HSE06 predicts that Ni on Hf's site in HfSiO4 (I41/amd) has a minimum Ni–O interatomic distance in charge state -2 of 2.08 Å, a magnitude of the Ni displacement from its lattice site for defect charge -2 of 0.33 Å, a minimum Ni–O interatomic distance in charge state -3 of 2.16 Å and a magnitude of the Ni displacement from its lattice site for defect charge -3 of 0.01 Å.
HSE06 predicts that a substitutional nickel impurity at the titanium site in rutile titanium(IV) oxide (remark: this charge state isn't settled) has a minimum Ni–O interatomic distance in charge state +2 of 1.82 Å and a magnitude of the Ni displacement from its lattice site for defect charge +2 of 0.18 Å.